Calculated properties

compound & space group & case & method & remark & result \\
\hline
ordered CsPt₂Ge₁.₅Si₀.₅ & Pnma & - & RPBE & on (001) & areal double-layer capacitance Cdl from DFT-RPBE 11.1 μF/cm²; DFT-RPBE potential of zero charge (pzc) -2.67 V \\
CaPbGeO4 & Pnma & - & r2SCAN+rVV10 & - & volume per atom 16 Å³/atom \\
BiScSnO₆ & Pnc2 & - & r2SCAN+rVV10 & - & G-modulus 75 GPa; elastic modulus (E) 195 GPa \\
ThCu₂Zn₃ (0001) & P6/mmm & - & RPBE & - & E_ads(N) from RPBE -0.46 eV \\
HfFeSi₂ & Pbam & - & DFT-r2SCAN & - & volume per atom 14 Å³/atom \\
Cs₂NiTe₂S & P1 & - & DFT-HSE06 & - & computed direct band gap 1.77 eV; bandgap calculated with spin–orbit coupling (SOC) 1.76 eV \\
Ruddlesden–Popper Sr₃Ru₂O₇ (010) & Ccce & - & DFT-r2SCAN & - & γ_surf 0.7 J m⁻² \\
FeVO3 & P-1 & - & r2SCAN+U & - & computed direct band gap 1.13 eV \\
Pt3In2 & Pnma & neutral Pt vacancy, Pt-rich & DFT-r2SCAN & - & ΔEf 0.3 eV \\
SnB₄O₇ & Cc & - & DFT-r2SCAN & - & volume per atom 13 Å³/atom \\
ZnAl & P6₃/mmc & - & DFT-r2SCAN & - & magnetic moment per atom 0.0 μB per atom \\
Hg₅Cd₁₂GeSe₆S₁₂ & Cm & - & DD-r2SCANH with spin-orbit coupling & - & computed band gap 1.1 eV \\
Cs₂Li₂SiO₄ (101) & P1̄ & - & DFT-r2SCAN & - & γ_surf 0.3 J m⁻² \\
Hf₃GeSi₅ (101) & F222 & - & DFT-r2SCAN & - & γ_surf 1.7 J m⁻² \\
TiMo₇N₁₂ (112) & Cm & - & DFT-PBEsol & - & γ_surf 1.9 J m⁻² \\
CeSc₂In₉(BO₃)₁₂ & P312 & - & DFT-r2SCAN & the magnetic order is undecided & magnetic moment per atom 0.0 μB per atom \\
MgBe₃Te₄ & Pmn2₁ & - & r2SCAN+rVV10 & - & bulk modulus 54 GPa \\
La₃AsS₃ (213̄1) & R3c & - & DFT-r2SCAN & may be polar & γ_surf 0.9 J m⁻² \\
Ba₂₄AuIn₁₆P₃₁ & P1 & - & DFT-r2SCAN & - & G-modulus 21 GPa; elastic modulus (E) 55 GPa \\
ScZr₅ZnSb & C2 & - & r2SCAN+rVV10 & - & formation energy -0.3 eV atom⁻¹ \\
Ti₅C₄N & C2/m & - & DFT-r2SCAN & - & magnetic moment per atom 0.0 μB per atom \\
Ge₂Ir₂O₃ & P1̄ & - & DFT-r2SCAN & - & formation energy -1.0 eV atom⁻¹ \\
La5Sc3O12 & P-1 & - & DFT-HSE06 & - & computed direct band gap 5.70 eV; bandgap calculated with spin–orbit coupling (SOC) 5.60 eV; calculated density 5.93 g/cm^3; energy relative to competing phases 70 meV/atom \\
Mo₆Ni₆C (311) & Fd3̄m & treated as non-magnetic & DFT-r2SCAN & - & γ_surf 3.0 J m⁻² \\